When Sc₂Se₂Te (space group Immm, no. 71) (biaxially strained by +1% in the (001) plane) is calculated with mBJ, the calculated direct gap E_g,dir is 1.617 eV. We ran SevenNet-0 (machine-learned potential) on Hf3V2C3N2 (space group I4/mmm) and found that its volume is 11.2 Å^3/atom. We ran DFT-HSE06 on Cs₂AuBi (space group Cmcm, no. 63) (biaxially strained by -3% in the (100) plane) and found that its lattice parameter a is 12.15 Å, its b lattice parameter is 7.865 Å, its c-axis length is 7.269 Å, its calculated density is 6.421 g cm⁻³, its average nearest-neighbor distance ⟨d_NN⟩ is 3.193 Å and its shortest center-to-vertex distance in the Bi coordination polyhedron is 2.734 Å. We ran DFT-HSE06 on Mg₂AlBiO₆ (space group R3, no. 146) (biaxially strained by +1.6% in the (0001) plane) and found that its calculated direct gap E_g,dir is 3.216 eV, its strain energy is 5.905 meV atom⁻¹ and its mean in-plane normal stress in the tension-positive convention is 5.786 GPa. We ran rSCAN on elpasolite Cs₂NaScCl₆ (biaxially strained by +2% in the (001) plane) and found that its strain energy is 2.128 meV atom⁻¹ and its mean in-plane normal stress in the tension-positive convention is 0.924 GPa. We ran DFT-r2SCAN on HfW2 (space group P63/mmc) and found that its elastic modulus C33 is 365.8 GPa, its elastic modulus C44 is 80.76 GPa, its Poisson's ratio (Hill) is 0.316, its polycrystalline P-wave velocity is 4.652 km/s, its polycrystalline transverse sound velocity is 2.412 km/s and its Debye temperature from elastic wave velocities is 305.4 K. We ran rVV10 on C₁₂H₁₀Cl₂HgN₂O₄ (space group P1̄, no. 2) (at 2 GPa) (remark: doubtful) and found that its reciprocal of the direction-averaged inverse hole effective mass is 1.986 mₑ. We ran DFT-HSE06 on LaAlWO₆ (space group P312, no. 149) and found that its lattice parameter a is 5.060 Å, its c-axis length is 5.184 Å, its calculated density is 6.440 g cm⁻³ and its average nearest-neighbor distance ⟨d_NN⟩ is 1.966 Å. We ran PET-OMat-S+D3(BJ) (machine-learned potential) on In₃Al₂P₃As₂ (space group R3m, no. 160) and found that its volume is 24.4 Å^3/atom. We ran CHGNet 0.3.0 (machine-learned potential) on NiGeO₃ (space group Cmcm, no. 63) and found that its polycrystalline shear modulus in the Voigt-Reuss-Hill approximation is 56.76 GPa, its VRH Young's modulus is 152.6 GPa, its Poisson's ratio (Hill) is 0.344, its polycrystalline P-wave velocity is 6.190 km/s, its polycrystalline transverse sound velocity is 3.019 km/s and its Debye temperature from elastic wave velocities is 475.7 K. We ran r²SCAN+rVV10 on ScRhGe (space group P6̄2m, no. 189) (-1.6% strain applied along the [112̄0] axis) and found that its volume is 16.2 Å^3/atom. We ran DFT-r2SCAN on Ru3Co2Rh3 (space group Pmm2) (+1.5% shear strain between [010] and [001]) and found that its average nearest-neighbor distance ⟨d_NN⟩ is 2.591 Å, its shortest center-to-vertex distance in the Co coordination polyhedron is 2.573 Å and its longest center-to-vertex distance in the Co coordination polyhedron is 2.699 Å. When CdBe₄SSe₄ (space group R3m, no. 160) is calculated with DFT-HSE06, the calculated direct gap E_g,dir is 2.350 eV. We ran N12-SX on KNaMnH₆ (space group F4̄3m, no. 216) and found that its magnetic moment is 0.33 μB per atom. We ran DFT-PBEsol on Co₃Mo₂Al (space group P4/mmm, no. 123) (in the unit cell of Ti₃Mo₂Al) and found that its calculated band gap E_g is 0.00 eV. When Cd₅ZnSSe₅ (space group P3m1, no. 156) is calculated with DFT-r2SCAN, the volume is 27.3 Å^3/atom.